First-principles data

AgIn2 in Fm-3m by PBEsol (remark: without LO-TO splitting) => top zone-centre optical mode 132 cm^-1
ZnCu7 in Fm-3m by GFN1-xTB (tight binding) (remark: without LO-TO splitting) => top zone-centre optical mode 138 cm^-1